First-principles data

| Formula | Case | Functional | Remark | Q_Bader of Si (ground state) [e] | Si Bader charge (core-hole state, incl. hole charge) [e] | Increase in the adsorbate's Bader electron population with the core hole (an overestimate of the charge transfer) |
|---|---|---|---|---|---|---|
| clean (100) facet of the cubic polymorph of TaN (distorted structure) | Si atom (bonded to N of the surface) of reacted SiCl4 (split into Si (on N) and 4 × Cl (on Ta)), coverage 0.65 per nm² | r²SCAN on r²SCAN+rVV10 geometries | the thin slab distorts; the surface is metastable, as it has a lower form; other products may be lower | 1.42 | 1.21 | 0.84 |